Simulation summary

r2SCAN + T-matrix and Boltzmann transport predicts that substitutional Ga on the Si site (Ga_Si) in 3C-SiC in No. 216 (1E20 defects/cc, defect charge -1, free-carrier scattering off) (remark: this method missed its lab check on dopants that give free carriers; the defect's scattering is probably a little low; may not be converged in the phonon mesh) has a lattice thermal conductivity at 300 K (free paths limited by boundaries to 20 nm) of 30.8 W/(m K), a lattice thermal conductivity at 300 K (free paths limited by boundaries to 100 nm) of 68.8 W/(m K) and a lattice thermal conductivity at 300 K (free paths limited by boundaries to 1000 nm) of 120 W/(m K).